* VPd2Au (space group P4/mmm), +0.75% uniaxial strain along [100]: r2SCAN DOS within ~0.2 eV of E_F 0.836 states/eV per atom, Fermi velocity averaged over the Fermi surface 4.282 10⁵ m/s, strain energy per atom 0.625 meV atom⁻¹, axial stress under uniaxial loading (tensile positive) 1.630 GPa
* hexagonal Mn3Ge (space group P63/mmc), biaxially strained by +2.4% in the (11-20) plane: r2SCAN DOS within ~0.2 eV of E_F 0.772 states/eV per atom, electron spin polarization in an energy window around E_F -40.79 %, maximum spin magnetic moment on a single atom 3.713 μ_B, strain energy per atom 7.180 meV atom⁻¹, average of the two in-plane principal stresses (tension taken as positive) 3.222 GPa; vs lab value: unstrained Mn3Ge (D0_19, P63/mmc): ordered moment = 2.4 μB (for Mn, 77 K, composition Mn3.4Ge)
* Cd2PtAg (space group P4/mmm): HSE06 DOS within ~0.2 eV of E_F 0.263 states/eV per atom
* VGe2 (space group P6222), at the lattice parameters of TiGe2: PBEsol DOS within ~0.2 eV of E_F 0.675 states/eV per atom
* Pd2AgZn (space group Fm-3m), at 12 GPa: HISS DOS within ~0.2 eV of E_F 0.114 states/eV per atom
* CaAu2AgZn2 (space group P-3m1): WC DOS within ~0.2 eV of E_F 0.325 states/eV per atom
* CaLiScIn (space group F-43m), at the lattice parameters of CaMgScIn: optB88-vdW DOS within ~0.2 eV of E_F 0.720 states/eV per atom, Fermi velocity averaged over the Fermi surface 3.019 10⁵ m/s
* YScSe2 (space group R3m): mBEEF DOS within ~0.2 eV of E_F 0.287 states/eV per atom, Fermi velocity averaged over the Fermi surface 2.823 10⁵ m/s